r2SCAN+rVV10 predicts that AgPb5Br12 (space group C2/m) has a Br 4p-band center vs. VBM (occupied states) of -1.74 eV. r2SCAN+rVV10 gives BaIn2Se4 (space group Cccm) a Se 4p-band center vs. VBM (occupied states) of -1.53 eV. r2SCAN+rVV10 gives Tl6IBr5 (space group C2/m, No. 12) a Br 4p-band center vs. VBM (occupied states) of -2.10 eV. r2SCAN predicts that Ag2CdSiTeS3 (space group Cm, No. 8) has a Te 5s-band center vs. VBM (occupied states) of -11.16 eV, a tellurium 5p occupation number per atom of 4.7, a Te 5p-band center vs. VBM (occupied states) of -2.46 eV, a sulfur 3p occupation number per atom of 4.9 and a S 3p-band center vs. VBM (occupied states) of -3.59 eV. r2SCAN+rVV10 gives K3Cu3Nb2Se8 (space group C2/c, No. 15) a Se 4p-band center vs. VBM (occupied states) of -2.53 eV. r2SCAN+rVV10 predicts that RbCmSe2 (space group R-3m, No. 166) has a Se 4p-band center vs. VBM (occupied states) of -1.53 eV. r2SCAN gives Li2MnSnS4 (space group Pna21) a S 3p-band center vs. VBM (occupied states) of -2.18 eV. r2SCAN+rVV10 predicts that CsCrP2Se4S3 (space group C2, No. 5) has a Se 4p-band center vs. VBM (occupied states) of -2.16 eV, a sulfur 3p occupation number per atom of 4.5 and a S 3p-band center vs. VBM (occupied states) of -2.95 eV. r2SCAN+rVV10 gives Rb2GeTe2Se (space group C2/m, No. 12) a Te 5s-band center vs. VBM (occupied states) of -9.78 eV, a tellurium 5p occupation number per atom of 4.7, a Te 5p-band center vs. VBM (occupied states) of -1.01 eV, a selenium 4p occupation number per atom of 4.6 and a Se 4p-band center vs. VBM (occupied states) of -2.32 eV. r2SCAN+rVV10 gives CsNa3Pb4Br12 (space group Im-3) a Br 4p-band center vs. VBM (occupied states) of -2.19 eV. r2SCAN+rVV10 gives K2LaBr5 (space group Pnma, No. 62) a Br 4p-band center vs. VBM (occupied states) of -1.12 eV. r2SCAN+U gives Ce2ICl5 (space group Pm, No. 6) a Cl 3p-band center vs. VBM (occupied states) of -2.87 eV. r2SCAN+rVV10 gives La2Te2S (space group Ibam, No. 72) a Te 5p-band center vs. VBM (occupied states) of -1.82 eV, a sulfur 3p occupation number per atom of 4.6 and a S 3p-band center vs. VBM (occupied states) of -2.61 eV. r2SCAN+rVV10 predicts that Ba2NpSe2S2 (space group I4/mmm, No. 139) has a Se 4p-band center vs. VBM (occupied states) of -1.47 eV, a sulfur 3p occupation number per atom of 4.7 and a S 3p-band center vs. VBM (occupied states) of -2.70 eV. r2SCAN+rVV10 gives Fr2Hg3Sn2S8 (space group P-1, No. 2) a S 3p-band center vs. VBM (occupied states) of -1.74 eV. r2SCAN+rVV10 gives Cs2NaSbCl6 double perovskite (space group Fm-3m) a Cl 3p-band center vs. VBM (occupied states) of -2.26 eV. r2SCAN+rVV10 gives Sr2MnSnSe5 (space group Cmc21, No. 36) a Se 4p-band center vs. VBM (occupied states) of -2.06 eV. r2SCAN+rVV10 predicts that Mn3Si2Te6 (space group P-31c, No. 163) has a Te 5p-band center vs. VBM (occupied states) of -2.79 eV. r2SCAN+rVV10 gives BaLaBr5 (space group C2/c, No. 15) a Br 4p-band center vs. VBM (occupied states) of -1.71 eV. r2SCAN+rVV10 predicts that KAg3ZrS4 (space group P-43m, No. 215) has a S 3p-band center vs. VBM (occupied states) of -2.60 eV. r2SCAN predicts that LaCoS3 (space group Pnma) has a S 3p-band center vs. VBM (occupied states) of -3.61 eV. r2SCAN+rVV10 predicts that CsYCdTe3 (space group Cmcm, No. 63) has a Te 5s-band center vs. VBM (occupied states) of -10.46 eV, a tellurium 5p occupation number per atom of 4.9 and a Te 5p-band center vs. VBM (occupied states) of -1.79 eV. r2SCAN+rVV10 gives K2Tl2Se2S (space group C2/m, No. 12) a Se 4p-band center vs. VBM (occupied states) of -2.18 eV, a sulfur 3p occupation number per atom of 4.8 and a S 3p-band center vs. VBM (occupied states) of -2.19 eV. r2SCAN predicts that wallisite TlPbCuAs2S5 has a S 3p-band center vs. VBM (occupied states) of -2.88 eV.